DFT results

Compound, Symmetry, Case, expt., Functional, Remark, Electron affinity [eV]
tetragonal Cd4ZnS4Te(100), I-4m2, 8.3 Å film, -, HSE06, -, 3.82
Hg2Zn2S3Se, Cm, "(010) surface, 6.0 Å film", -, HSE06, -, 3.84
Na3BrI2, I4/mmm, "(110) surface, 9.4 Å film", -, r²SCAN-L, -, 1.75
In2Ga3PSb4, R3m, "(11-20) surface, 4.3 Å film", -, HSE12s+SOC, -, 3.68
orthorhombic aluminum oxide (Al2O3), Cmc2_1, "(100)-oriented surface, 14.6 Å film", Al2O3 (amorphous): electron affinity 3 eV, GGA-PBEsol, -, 6.63
Sc2S2Te, Immm, "(010) surface, 10.1 Å film", -, EV93, -, 3.72
In2GaP2As, Cm, "(010) surface, 10.2 Å film", -, PBEsol+D3(BJ), -, 4.13
trigonal Cd6S2Se3Te(10-10), P31m, 19.3 Å film, -, PBEsol+D3(BJ), -, 4.59
rhombohedral RbBrF2(11-20), R-3m, 9.1 Å film, -, HSE12s, -, 2.31
rhombohedral Ga2Al2NP3(11-20), R3m, 9.2 Å film, -, LDA, -, 4.30
monoclinic barium tungsten oxide (BaWO4), P2_1/m, "(001)-oriented surface, 21.8 Å film", -, HSE06, -, 3.05
tetragonal thallium manganese tin telluride (Tl2MnSnTe4), I-42m, "(100)-oriented surface, 4.2 Å film", -, HISS, not the ground state, 4.36